Simulation summary

[DFT-r2SCAN] MgBeSi₂As₄ (I-4): volumetric mass density = 3.82 g/cm3, decomposition energy (negative if stable) = 47 meV/atom, cohesion energy = 3.60 eV/atom
[Boltzmann equation in PET-MAD, on a structure that the potential relaxed and DFT didn't] Cu₆Sc₃In₂AlO₁₂ (P-31m), temperature: 300, grain: 50: κ_l,avg (grain size 50 nm, 300 K, MLIP-BTE) = 6.16 W/m-K
[G0W0 from r2SCAN] TlMoS2 (P63/mmc), start: r²SCAN: G0W0 quasiparticle lifetime of electrons 2 eV above the Fermi level = 3.6 fs, mean free path for inelastic scattering of 2 eV electrons at the G0W0 level = 1.5 nm, G0W0 hole lifetime at 2 eV = 10.2 fs, G0W0 hole inelastic mean free path at 2 eV = 2.9 nm, mean free path for inelastic scattering of 5 eV electrons at the G0W0 level = 1.8 nm
[DFT-r2SCAN] Mo₆IrGe (Pm-3), (111) surface: electron work function = 4.37 eV